DFT results

formula & space group & system & theory & remark & calculated VBM–CBM gap [eV] & experiment \\
\hline
Mg2LaTaO6 & C2/m, no. 12 & - & HSE06 & - & 4.54 & - \\
gallium selenide & C2/m, no. 12 & - & LDA (VWN) & - & 0.60 & GaSe (hexagonal): band gap = 2.03 eV (298 K) \\
aluminum arsenide & - & under biaxial strain of -0.8% in the (110) plane & PBE0@PBE & - & 2.64 & unstrained AlAs (F-43m): band gap = 2.17 eV (300 K) \\
BaSrTi2O6 & Pmm2 & +1.5% uniaxial strain along [100] & PBEsol & - & 1.78 & Ba0.5Sr0.5TiO3 (alloy, Pm-3m): optical gap = 3.96 eV (film) \\
WMoO6 & Amm2, no. 38 & under biaxial strain of +3% in the (001) plane & rev-vdW-DF2 & doubtful: the gap is so narrow that the bands may be crossed or inverted & 0.10 & - \\
Cs2AuInCl6 & Pmn21, no. 31 & under 4 GPa & HSE06@PBE & - & 2.18 & - \\
WMoS2Te2 & P3m1, no. 156 & - & PBE+D3(BJ) & - & 0.41 & - \\
HfSnO4 & Cmmm, no. 65 & - & GW (G0W0 from PBE) & - & 4.00 & - \\
1T-SnSe2 & P-3m1 & - & LDA & - & 0.18 & band gap = 1.02 eV \\
hexagonal Co2Ge & P63/mmc & at 10 GPa & rev-vdW-DF2 & - & 0.00 & Co2Ge (hexagonal, P63/mmc) at ambient pressure: band gap = 0 eV (metallic, no gap) \\
wurtzite MgTe & P63mc & +2% biaxial strain in the (0001) plane & PBE0@PBE & - & 3.58 & unstrained MgTe (β, wurtzite, P63mc): band gap = 3.49 eV (direct) \\
Sb2STe2 & - & atomically thin sheet, biaxially strained in plane by +1.5% & HSE06@PBE & doubtful: the k-points may have missed a band edge, or a crossing of bands & 1.19 & - \\